r2SCAN gives Hf3NiAl2N (Fd-3m) an electrons per atom (filled shells, Hf 5d) of 2.9, a band centre from the Fermi level (filled shells, Hf 5d) of -2.57 eV, an electrons per atom (filled shells, Ni 3d) of 8.8, a band centre from the Fermi level (filled shells, Ni 3d) of -2.30 eV, an electrons per atom (filled shells, Al 3p) of 2.5 and a band centre from the Fermi level (filled shells, Al 3p) of -3.22 eV.
r2SCAN predicts that Zr6MnCu (I4/mmm) has an electrons per atom (filled shells, Zr 4d) of 3.2, a band centre from the Fermi level (filled shells, Zr 4d) of -1.52 eV, an electrons per atom (filled shells, Mn 3d) of 5.7, a band centre from the Fermi level (filled shells, Mn 3d) of -2.62 eV, an electrons per atom (filled shells, Cu 3d) of 9.6 and a band centre from the Fermi level (filled shells, Cu 3d) of -3.41 eV.
r2SCAN gives HfTi2AuN (P4/mmm) an electrons per atom (filled shells, N 2p) of 4.1 and a band centre from the Fermi level (filled shells, N 2p) of -5.46 eV.
r2SCAN predicts that CaAu2Zn (Pnma) has an electrons per atom (filled shells, Au 5d) of 9.8, a band centre from the Fermi level (filled shells, Au 5d) of -4.82 eV, an electrons per atom (filled shells, Zn 3d) of 10 and a band centre from the Fermi level (filled shells, Zn 3d) of -7.64 eV.